## monoclinic TiLi$_{2}$O$_{3}$ (No. 15)
the study of doping limits (r2SCAN, against HSE06's band edges) results
n-type doping limit below the conduction-band bottom: -0.21 eV

## rhombohedral Al$_{10}$ZnO$_{16}$ (No. 160)
r2SCAN results
volume: 9.3 Å³/atom